Computed values

| crystal | space group | functional | remark | result |
|---|---|---|---|---|
| GaInNSb | R3m, No. 160 | LDA | - | density of states within about 0.2 eV of the Fermi level 0.204 states/eV per atom |
| rock-salt SnAs | Fm-3m, No. 225 | PBEsol | without LO-TO splitting | highest zone-center phonon frequency 98 cm-1 |